DD-r²SCAN predicts that a Cr dopant on a Ga site (Cr_Ga) in CuAu-I ordered InGaAs2 (P-4m2) (ordered alloy, lowest-energy configuration for each charge state) (remark: not checked against measurements) has a lowest principal elastic dipole moment at charge 0 (positive sign: defect expands the lattice) of -2.3 eV, an intermediate principal elastic dipole component, charge 0 (sign convention: positive = expansive) of -1.9 eV and an elastic dipole tensor, max. principal value (q = 0, > 0 for expansion) of 4.4 eV.
PBEsol predicts that a single H adatom on Rh(110) (remark: not checked against measurements) has an energy change on adsorbing an isolated atom on the surface (negative if bound) of -2.932 eV.
DD-PBE0 gives a single Cl-for-O substitution in a low-density model of amorphous InGaZnO4 at 4.75 g/cm³ (remark: a learned potential made the glass; not checked against measurements; the sites that gave a value needn't be typical) a standard deviation over sites of the Fermi level, counted upwards from the conduction band minimum, at which the ion takes two electrons and parts into a neutral O vacancy and a distant ion (charge +1) of 0.21 eV.
r²SCAN-D4//ωB97X-D3(BJ) predicts that the reactant complex of the gas-phase abstraction Rh(C2H4)2(acac) + O → Rh(CH3C(O)CHC(CH2)O)(C2H4)2 + OH (triplet; acac: acetylacetonate) (remark: not checked against measurements) has an enthalpy minus the summed enthalpies of the isolated reactants, all at 298 K of -145.7 kJ mol⁻¹.
RPBE gives diffusion of the pair of substitutional Mo and a vacancy on Al sites along the (211) twin boundary in θ-CuAl2 (remark: not checked against measurements) an E_seg relative to the same defect in bulk CuAl2 (negative = bound) of -0.78 eV.
HSE06 on r²SCAN geometries predicts that GaP (F-43m) with C on 6.25% of the P sites (1.5×10²¹ cm⁻³) (periodic array of neutral dopants, at the undoped r2SCAN lattice, no spin-orbit coupling) (remark: not checked against measurements) has an E_V − E_F of 0.331 eV and a depth of the Fermi level below the CBM of 2.556 eV.
r²SCAN+rVV10//rev-vdW-DF2 predicts that the reaction 1/2 [Cu(iPr-amd)]2(g) → Cu(s) + 1/2 HiPr-amd(g) + 1/2 CH3CH(CH3)NC(CH3)NC(CH3)CH3(g) (HiPr-amd: N,N'-diisopropylacetamidine, iPr-amd: N,N'-diisopropylacetamidinate) (remark: this method missed its lab check, putting depositions too far uphill) has a reaction energy without zero-point or thermal corrections of -0.15 eV, a Gibbs reaction energy at 200 °C, all gases at 1 bar each of -0.72 eV, a Gibbs reaction energy at 300 °C, all gases at 1 bar each of -0.83 eV and a Gibbs reaction energy at 400 °C, all gases at 1 bar each of -0.95 eV.
HSE06 on r²SCAN geometries predicts that an O atom (bonded to 4 In; to 3 In without the defect; 3.73 Å from the defect) at an O vacancy with one H 3.7 Å away (charge -1; as H on metal; the missing O was bonded to 2 In and 1 Ga; the metals nearest to the vacant site are In at 2.0 Å, In at 2.0 Å, In at 3.4 Å, In at 3.4 Å and In at 3.5 Å) in amorphous In-Ga oxide (In:Ga = 3:1) (remark: such values missed their lab check; a learned potential made the glass; metals trap two of the electrons, and in HSE06 such forms are almost never as stable as charge +1) has a NQCC C_Q for ¹⁷O of -1.37 MHz.